DFT results

CoNiAs in No. 189 was studied in DFT (PBEsol), where its volume equals 12 Å³/atom.
SO2Cl2 in No. 43 was studied in HSE06+D3 (remark: doubtful), where its mean electron mass equals 1.78 m_e.
Within HSE06 hybrid DFT, MoPd8 in No. 139 ((001) plane strained biaxially by -1.5%) is found to have a theoretical band gap of 0.0 eV.
ordered Sr0.75Ca0.25Se in No. 221 was studied in HSE06@PBE, where its theoretical band gap equals 3.1 eV.
Within MN15-L, Ag4CdHgBr8 in Amm2 is found to have an onset of strong absorption (10 per μm) of 3.472 eV, a reflectance at 589 nm of 13.13 %, a refractive index at 589 nm of 2.123, an extinction coefficient at 589 nm of 0.151, a refractive index at 193 nm of 2.214 and an extinction coefficient at 193 nm of 0.752.
Within WC, SrAgTeBr in No. 129 is found to have a hole mass (harmonic mean over directions) of 0.567 m_e.
Within AM05, TiFeN in P4/nmm is found to have a theoretical band gap of 0.0 eV.
In2Se in Pn-3m was studied in HSE06 hybrid DFT, where its theoretical band gap equals 0.3 eV.
Within PET-OMat-S (machine-learned potential), Sr2CoAsO6 in No. 87 (remark: not the ground state; without LO-TO splitting) is found to have a top optical phonon of 655 cm-1.
SrAsH in No. 160 ((0001) plane strained biaxially by +0.75%) was studied in PET-OMat-S+D3(BJ) (machine-learned potential), where its volume equals 22 Å³/atom.
Ni7Au2 in No. 189 was studied in EAM (force field), where its bulk modulus equals 135 GPa.
EuNi4Sb2 in No. 140 was studied in HSE06 hybrid DFT (remark: doubtful: it includes the strain energy of another functional's geometry), where its energy of formation equals -0.4 eV/atom.
LaRuC2 in Cmcm was studied in MACE-MPA-0 (machine-learned potential) (remark: without LO-TO splitting), where its top optical phonon equals 1177 cm-1.
MgGaBSe2STe in No. 1 was studied in DFT (PBEsol) (remark: doubtful), where its mean electron mass equals 0.23 m_e.
Ca2TaO4 in No. 139 was studied in HSE06 hybrid DFT, where its energy of formation equals -2.8 eV/atom.
FeTeMoO6 in No. 18 was studied in HSE06 hybrid DFT (remark: not the ground state), where its net moment equals 0.4 μB/atom.